Task: estimate the DFT-r2SCAN result for SrCu9Sn4 in I4/mcm.
Answer: G 54 GPa and elastic modulus 138 GPa

Task: estimate the r2SCAN+rVV10 result for EuCu in #62.
Answer: G 18 GPa and elastic modulus 48 GPa

Task: estimate the DFT-r2SCAN result for Co₇Pt in #225.
Answer: G 100 GPa and elastic modulus 260 GPa

Q: What does DFT-r2SCAN give for Lu₂Fe₃Al in #166?
A: The G is 65 GPa and the elastic modulus is 158 GPa.

Task: estimate the DFT-r2SCAN result for ZrWMo in Imma.
Answer: G 76 GPa and elastic modulus 204 GPa

Task: estimate the r2SCAN+rVV10 result for KAlF₄ (potassium tetrafluoroaluminate) in #11.
Answer: G 24 GPa and elastic modulus 62 GPa

Task: estimate the DFT-r2SCAN result for BaWTeO₅F₂ in #14.
Answer: G 22 GPa and elastic modulus 56 GPa

Task: estimate the DFT-r2SCAN result for Sc₄HfN₅ in #71.
Answer: G 179 GPa and elastic modulus 424 GPa

Q: What does DFT-r2SCAN give for Cr8Ru in I4/mmm?
A: The G is 117 GPa and the elastic modulus is 269 GPa.

Q: What does DFT-r2SCAN give for KAlSb4 in Pnma?
A: The G is 17 GPa and the elastic modulus is 41 GPa.

Q: What does DFT-r2SCAN give for CaZr₂Rh₃ in #123?
A: The G is 43 GPa and the elastic modulus is 115 GPa.

Task: estimate the DFT-r2SCAN result for MgZr3Zn4 in I4/mmm.
Answer: G 48 GPa and elastic modulus 124 GPa

Task: estimate the DFT-r2SCAN result for half-Heusler DyPtBi.
Answer: G 47 GPa and elastic modulus 122 GPa

Q: What does DFT-r2SCAN give for IrB₃ in #194?
A: The G is 128 GPa and the elastic modulus is 337 GPa.

Task: estimate the r2SCAN+rVV10 result for Cs3CdTe3 in C2/m.
Answer: G 9 GPa and elastic modulus 22 GPa

Q: What does DFT-r2SCAN give for MnAu4 in I4/m?
A: The G is 32 GPa and the elastic modulus is 90 GPa.

Q: What does r2SCAN+rVV10 give for K₂ZnCl₂F₂ in #139?
A: The G is 18 GPa and the elastic modulus is 48 GPa.

Q: What does DFT-r2SCAN give for PbFCl-type yttrium fluorosulfide?
A: The G is 61 GPa and the elastic modulus is 155 GPa.

Task: estimate the DFT-r2SCAN result for Zr₇Pd₃ in #186.
Answer: G 26 GPa and elastic modulus 71 GPa

Task: estimate the DFT-r2SCAN result for Nb4WSi3 in I4/mcm.
Answer: G 120 GPa and elastic modulus 305 GPa

Task: estimate the DFT-r2SCAN result for Ca₃Al₃SbSi₂O₁₄ in #150.
Answer: G 50 GPa and elastic modulus 131 GPa

Q: What does r2SCAN+rVV10 give for Y₂BC₂ in #139?
A: The G is 42 GPa and the elastic modulus is 114 GPa.

Task: estimate the DFT-r2SCAN result for ErTa₂N₄ in #62.
Answer: G 142 GPa and elastic modulus 358 GPa

Q: What does r2SCAN+rVV10 give for Pd₈IrSe₁₅ in #1?
A: The G is 27 GPa and the elastic modulus is 74 GPa.

Task: estimate the r2SCAN+rVV10 result for Ho₂Th in #166.
Answer: G 36 GPa and elastic modulus 87 GPa

Q: What does DFT-r2SCAN give for V₃S₄ (trivanadium tetrasulfide) in #176?
A: The G is 47 GPa and the elastic modulus is 111 GPa.

Q: What does DFT-r2SCAN give for Ti₂NbGe₂ in #127?
A: The G is 92 GPa and the elastic modulus is 231 GPa.

Task: estimate the r2SCAN+rVV10 result for CaEu₂Zn in #123.
Answer: G 16 GPa and elastic modulus 38 GPa

Q: What does DFT-r2SCAN give for A15 Nb3Pt in Pm-3n?
A: The G is 87 GPa and the elastic modulus is 231 GPa.

Task: estimate the r2SCAN+rVV10 result for Sc2Al3 in Fdd2.
Answer: G 49 GPa and elastic modulus 123 GPa

Q: What does DFT-PBEsol give for LiBa₃Mg in #26?
A: The G is 5 GPa and the elastic modulus is 13 GPa.

Task: estimate the DFT-r2SCAN result for Nb2Ni3Si in P63/mmc.
Answer: G 119 GPa and elastic modulus 304 GPa